PET-OMat-S+D3(BJ) (machine-learned potential) gives rhombohedral Ga6AlAs6Sb [R3m] (-3% biaxial strain in the (11-20) plane) a V/N of 22.8 Å³/atom.